Computed values

At the r2SCAN+U+rVV10 level, TiCO$_{3}$ (R-3c, No. 167) shows a maximum local moment m$_{max}$ of 1.42 Bohr magnetons, a spontaneous magnetization of 0.00 T and an energy gain of the FM state over the most stable alternative spin configuration of -6 meV per magnetic atom.
At the r2SCAN level, Co$_{2}$NbSi (Cmc2$_{1}$, No. 36) shows a maximum local moment m$_{max}$ of 1.18 Bohr magnetons, a spontaneous magnetization of 0.00 T, a Fermi-level spin polarization magnitude of 0.00 % and an energy gain of the FM state over the most stable alternative spin configuration of -15 meV per magnetic atom.
According to r2SCAN, MnGaB (Cmcm, No. 63) (remark: the magnetic order is undecided) has a maximum local moment m$_{max}$ of 2.50 Bohr magnetons, a spontaneous magnetization of 0.71 T, a Fermi-level spin polarization magnitude of 4 % and an energy gain of the FM state over the most stable alternative spin configuration of 2 meV per magnetic atom.
According to r2SCAN+U, sodium cuprate(III) (Fd-3m, No. 227) has a maximum local moment m$_{max}$ of 0.95 Bohr magnetons, a spontaneous magnetization of 0.59 T and an energy gain of the FM state over the most stable alternative spin configuration of 31 meV per magnetic atom.
According to r2SCAN, CrAgGe$_{2}$ (Pbcm, No. 57) (remark: the magnetic order is undecided) has a maximum local moment m$_{max}$ of 3.04 Bohr magnetons, a spontaneous magnetization of 0.00 T and a Fermi-level spin polarization magnitude of 0.00 %.
According to r2SCAN+U+rVV10, Sn$_{2}$VO$_{3}$ (P-1, No. 2) (remark: the magnetic order is undecided) has a maximum local moment m$_{max}$ of 1.53 Bohr magnetons, a spontaneous magnetization of 0.00 T, a Fermi-level spin polarization magnitude of 0.00 % and an energy gain of the FM state over the most stable alternative spin configuration of -6.6 meV per magnetic atom.
According to r2SCAN+U, fingerite (Cu$_{11}$V$_{6}$O$_{26}$) has a maximum local moment m$_{max}$ of 0.71 Bohr magnetons, a spontaneous magnetization of 0.00 T and an energy gain of the FM state over the most stable alternative spin configuration of -9 meV per magnetic atom.
According to r2SCAN, Sr$_{6}$Ge (Cmmm, No. 65) has a maximum local moment m$_{max}$ of 0.15 Bohr magnetons, a spontaneous magnetization of 0.07 T and a Fermi-level spin polarization magnitude of 34 %.
According to r2SCAN+U, Ni$_{2}$In$_{2}$O$_{5}$ (P2/c, No. 13) has a maximum local moment m$_{max}$ of 1.66 Bohr magnetons, a spontaneous magnetization of 0.00 T and an energy gain of the FM state over the most stable alternative spin configuration of -57 meV per magnetic atom.
According to r2SCAN, Mn$_{2}$Ga$_{6}$P (Cmm2, No. 35) has a maximum local moment m$_{max}$ of 3.70 Bohr magnetons, a spontaneous magnetization of 0.00 T and a Fermi-level spin polarization magnitude of 1 %.
At the r2SCAN+U level, LiMn2O4 (P4332) shows a maximum local moment m$_{max}$ of 4.16 Bohr magnetons, a spontaneous magnetization of 0.33 T and an energy gain of the FM state over the most stable alternative spin configuration of -25 meV per magnetic atom.
At the r2SCAN level, SrCuTiS$_{3}$ (Cmcm, No. 63) (remark: the magnetic order is undecided) shows a maximum local moment m$_{max}$ of 0.83 Bohr magnetons, a spontaneous magnetization of 0.00 T and an energy gain of the FM state over the most stable alternative spin configuration of 0.0 meV per magnetic atom.